Simulation summary

compound	functional	remark	result
BL NiTeSe	r2SCAN+rVV10	this method failed a lab check: work of separation	work of separation 0.638 J/m²
rhombohedral InSe(0001) with a PdTe₂(0001) overlayer	r2SCAN+rVV10	this method failed a lab check: work of separation	work of separation 0.30 J/m²
hexagonal BN(0001) with a NbAs₂(10-1) overlayer	r2SCAN+rVV10	this method failed a lab check: work of separation	work of separation 0.31 J/m²
CdO(100) with a β-W(100) overlayer	r2SCAN+rVV10	this method failed a lab check: work of separation	work of separation 3.09 J/m²
TiC(100) with a Ti₅Te₄(110) overlayer	r2SCAN+rVV10	-	work of separation 0.95 J/m²; shortest distance across 2.10 Å; contact potential -0.70 eV
cubic GaN(110) with a Fe₃Al(110) overlayer	r2SCAN+rVV10	this method failed a lab check: work of separation	work of separation 2.51 J/m²
TaN(10-10) [P-6m2] with a TiAl(110) overlayer	r2SCAN+rVV10	-	work of separation 3.66 J/m²; shortest distance across 1.91 Å; contact potential -1.36 eV
Fm-3m CaF2(110) on Pa-3 SrN2O6(110)	r2SCAN+rVV10	-	work of separation 0.51 J/m²; shortest distance across 2.28 Å; interface dipole -1.30 eV